Calculated properties

crystal  case  theory  remark  result
amorphous HfO2 with 6.7 OH/nm²  reaction O-H* + HfCp(NMe2)3 → O-Hf(C5H5)(NMe2)2* + HNMe2 (HfCp(NMe2)3 = (cyclopentadienyl)tris(dimethylamido)hafnium) at a full inhibitor layer of (dimethylamino)trimethylsilane (bound by SiMe3(NMe2) + H* → SiC3H9* + C2H7N; 2.5 per nm²), less one molecule per cell,, 1.19 nm² cell, gas at 10 Pa  transition-state theory on ωB97M-V//r2SCAN+rVV10  not checked against measurements; one patch of a glass that a learned potential made; with estimated vibrations  activation energy of the reaction from the adsorbed state, from the local Arrhenius slope at 250 °C 0.62 eV; decadic logarithm of the rate coefficient in s⁻¹ for reaction out of the adsorbed state at 250 °C 4.3; base-10 logarithm of the reactive sticking coefficient, 250 °C -5.9
clean (0001) facet of Ru  reaction [C5H6O2]H* + Ta(NMe2)5 → [C5H6O2]Ta(NMe2)4* + HNMe2 (Ta(NMe2)5 = pentakis(dimethylamido)tantalum) at a full inhibitor layer of acetylacetone (enol) (bound by Hacac → C5H7O2* + ½ H2; 2.5 per nm²), less one molecule per cell,, 1.57 nm² cell, gas at 10 Pa  transition-state theory on rev-vdW-DF2//r2SCAN+rVV10  not checked against measurements; with estimated vibrations  activation energy of the reaction from the adsorbed state, from the local Arrhenius slope at 250 °C 0.40 eV; decadic logarithm of the rate coefficient in s⁻¹ for reaction out of the adsorbed state at 250 °C 5.2; log10 of the reverse rate constant in s⁻¹ at 250 °C 5.4; Arrhenius activation energy for desorption of the gaseous product at 250 °C 0.81 eV; log10 k in s⁻¹ for the product desorption step at 250 °C 9.3; base-10 logarithm of the reactive sticking coefficient, 250 °C -6.6
a-SiO2 (4.1 Si-CH3/nm²)  reaction MoCl5 → MoCl4(CH3)* + Cl* (in which the surface's Si-C bond parts, with what it took from the surface in brackets), 1.45 nm² cell, gas at 10 Pa  transition-state theory on HSE06-D3(BJ)//r2SCAN+rVV10  r2SCAN+rVV10 missed its lab check on sticking probabilities; may include the release of crowding strain; one patch of a glass that a learned potential made; the slab may have a lower form  activation energy of the reaction from the adsorbed state, from the local Arrhenius slope at 250 °C 2.14 eV; decadic logarithm of the rate coefficient in s⁻¹ for reaction out of the adsorbed state at 250 °C -9.3; log10 of the reverse rate constant in s⁻¹ at 250 °C -9.1; base-10 logarithm of the reactive sticking coefficient, 250 °C -19.9
a-Si3N4 with 4.3 NH2/nm² and 4.3 NH/nm²  reaction N-H* + Ru(EtCp)(dmpd) → N-Ru(EtCp)* + Hdmpd (Ru(EtCp)(dmpd) = (2,4-dimethylpentadienyl)(ethylcyclopentadienyl)ruthenium), 1.16 nm² cell, gas at 10 Pa  transition-state theory on optB88-vdW//r2SCAN+rVV10  r2SCAN+rVV10 missed its lab check on sticking probabilities; crowded by its periodic images; its edge-sharing tetrahedra may be unusually reactive; one patch of a glass that a learned potential made; the saddle may be that of another motion; the slab has a lower form  activation energy of the reaction from the adsorbed state, from the local Arrhenius slope at 250 °C 1.16 eV; decadic logarithm of the rate coefficient in s⁻¹ for reaction out of the adsorbed state at 250 °C 2.4; log10 of the reverse rate constant in s⁻¹ at 250 °C 9.3; log10 of the site-normalised forward rate (s⁻¹) at 250 °C, reverse step neglected -1.9
clean (111) facet of Pt  reaction Hf(NMe2)4 → C8H23HfN4* + H* (by C-H scission; Hf(NMe2)4 = tetrakis(dimethylamido)hafnium) at a full inhibitor layer of (dimethylamino)trimethylsilane (bound by SiMe3(NMe2) → SiC5H14N* + ½ H2; 1.8 per nm²), less one molecule per cell,, 1.67 nm² cell, gas at 10 Pa  transition-state theory on optB88-vdW//r2SCAN+rVV10  not checked against measurements; with estimated vibrations  activation energy of the reaction from the adsorbed state, from the local Arrhenius slope at 250 °C 0.72 eV; decadic logarithm of the rate coefficient in s⁻¹ for reaction out of the adsorbed state at 250 °C 6.2; log10 of the reverse rate constant in s⁻¹ at 250 °C 6.1; base-10 logarithm of the reactive sticking coefficient, 250 °C 0.0
clean (110) facet of Mo  reaction Zr(NMe2)4 → C8H23N4Zr* + H* (by C-H scission; Zr(NMe2)4 = tetrakis(dimethylamido)zirconium), 1.12 nm² cell, gas at 10 Pa  transition-state theory on r2SCAN+rVV10  this method missed its lab check on sticking probabilities; crowded by its periodic images; with estimated vibrations  activation energy of the reaction from the adsorbed state, from the local Arrhenius slope at 250 °C 0.34 eV; log10 A (s⁻¹), reaction from the adsorbed state, 250 °C 13.2; decadic logarithm of the rate coefficient in s⁻¹ for reaction out of the adsorbed state at 250 °C 9.9; log10 of the reverse rate constant in s⁻¹ at 250 °C -0.2; base-10 logarithm of the reactive sticking coefficient, 250 °C 0.0
amorphous Al2O3 with 7.2 OH per nm²  reaction C6H6N* + H2 → aniline + H* at a full inhibitor layer of aniline (bound by aniline + OH* → C6H6N* + H2O; 4.5 per nm²), 1.11 nm² cell, gas at 10 Pa  transition-state theory on HSE06-D3(BJ)//r2SCAN+rVV10  r2SCAN+rVV10 missed its lab check on layers' densities and losses; one patch of a glass that a learned potential made; the slab has a lower form  activation energy of the reaction from the adsorbed state, from the local Arrhenius slope at 250 °C 1.74 eV; decadic logarithm of the rate coefficient in s⁻¹ for reaction out of the adsorbed state at 250 °C -5.1; log10 of the reverse rate constant in s⁻¹ at 250 °C 6.9; base-10 logarithm of the reactive sticking coefficient, 250 °C -19.2
clean (111) facet of Cu  reaction [C4H10N]* + Hf(NMe2)4 → NMe2* + [C4H10N]Hf(NMe2)3 (Hf(NMe2)4 = tetrakis(dimethylamido)hafnium) at a full inhibitor layer of butylamine (bound by BuNH2 → C4H10N* + ½ H2; 6.1 per nm²), less one molecule per cell,, 1.48 nm² cell, gas at 10 Pa  transition-state theory on optB88-vdW//r2SCAN+rVV10  not checked against measurements; a higher saddle may lie on the way; an inhibitor lifts off the surface, over an unknown barrier; from a constrained structure, not a true saddle; includes a rearrangement of the surface; the top may be a constrained point on the way into the layer; with estimated vibrations  activation energy of the reaction from the adsorbed state, from the local Arrhenius slope at 250 °C 1.71 eV; decadic logarithm of the rate coefficient in s⁻¹ for reaction out of the adsorbed state at 250 °C -6.5; log10 of the reverse rate constant in s⁻¹ at 250 °C 7.2; base-10 logarithm of the reactive sticking coefficient, 250 °C -18.4
clean C54-TiSi2(001)  reaction MoCl5 → MoCl4* + Cl* at a full inhibitor layer of acetylacetone (enol) (bound by Hacac → C5H7O2* + H*; 2.6 per nm²), less one molecule per cell,, 1.57 nm² cell, gas at 10 Pa  transition-state theory on optB88-vdW//r2SCAN+rVV10  not checked against measurements; from a constrained structure, not a true saddle; the inhibitors move aside, over an unknown barrier; the slab has a lower form; with estimated vibrations  activation energy of the reaction from the adsorbed state, from the local Arrhenius slope at 400 °C 0.36 eV; decadic logarithm of the rate coefficient in s⁻¹ for reaction out of the adsorbed state at 400 °C 10.5; log10 of the site-normalised forward rate (s⁻¹) at 400 °C, reverse step neglected 4.1
amorphous Ta2O5 with 4.7 OH per nm²  reaction C5H7O2* + H2 → Hacac + H* at a full inhibitor layer of acetylacetone (enol) (bound by Hacac + OH* → C5H7O2* + H2O; 3.1 per nm²), 1.27 nm² cell, gas at 10 Pa  transition-state theory on HSE06-D3(BJ)//r2SCAN+rVV10  r2SCAN+rVV10 missed its lab check on layers' densities and losses; one patch of a glass that a learned potential made; the slab has a lower form  activation energy of the reaction from the adsorbed state, from the local Arrhenius slope at 250 °C 1.09 eV; decadic logarithm of the rate coefficient in s⁻¹ for reaction out of the adsorbed state at 250 °C -0.2; log10 of the reverse rate constant in s⁻¹ at 250 °C 12.8; Arrhenius activation energy for desorption of the gaseous product at 250 °C 0.99 eV; log10 k in s⁻¹ for the product desorption step at 250 °C 9.6; base-10 logarithm of the reactive sticking coefficient, 250 °C -15.8
clean TiN (100) facet  reaction HfCp2Me2 → Hf(C5H5)Me2* + C5H5* (HfCp2Me2 = bis(cyclopentadienyl)dimethylhafnium), 1.16 nm² cell, gas at 10 Pa  transition-state theory on optB88-vdW//r2SCAN+rVV10  r2SCAN+rVV10 missed its lab check on sticking probabilities  activation energy of the reaction from the adsorbed state, from the local Arrhenius slope at 250 °C 1.24 eV; decadic logarithm of the rate coefficient in s⁻¹ for reaction out of the adsorbed state at 250 °C 0.3; log10 of the reverse rate constant in s⁻¹ at 250 °C -0.2; log10 of the site-normalised forward rate (s⁻¹) at 250 °C, reverse step neglected -5.2
clean (110) facet of W  reaction EtI → C2H4* + I* + H* (in which further bonds part too; EtI = iodoethane), 1.13 nm² cell, gas at 10 Pa  transition-state theory on r2SCAN+rVV10  this method missed its lab check on sticking probabilities; a structure isn't fully relaxed  activation energy of the reaction from the adsorbed state, from the local Arrhenius slope at 250 °C 0.07 eV; log10 A (s⁻¹), reaction from the adsorbed state, 250 °C 12.5; decadic logarithm of the rate coefficient in s⁻¹ for reaction out of the adsorbed state at 250 °C 11.9; base-10 logarithm of the reactive sticking coefficient, 250 °C 0.0